Computed values

| formula | space group | functional | magnetic moment per atom [μB/atom] | expt. |
|---|---|---|---|---|
| tetragonal C2 Si1 Ta6 | I4/mcm | r²SCAN | 0.00 | - |
| orthorhombic barium calcium beryllium nitride BaCaBe₄N₄ | Cccm | r2SCAN+rVV10 | 0.00 | - |
| hexagonal cesium mercury bromide CsHgBr₃ | P6₃/mmc | r²SCAN | 0.00 | - |
| KTl | P-62m | r²SCAN | 0.00 | - |
| tetragonal Cu2 Ge1 Si1 Y1 | I4mm | r²SCAN | 0.00 | - |
| FeVO3 | Cc | r2SCAN+U | 0.00 | FeVO3 (phase not stated): saturation moment per atom 0.03 μB (4.2 K, at 11 kG, weak net moment, vibrating coil magnetometer) |
| trigonal beryllium chloride (BeCl₂) | P3̄m1 | vdW-DF3-opt2 | 0.00 | - |
| orthorhombic zirconium chromium phosphide ZrCrP | Pnma | PBE | 0.00 | - |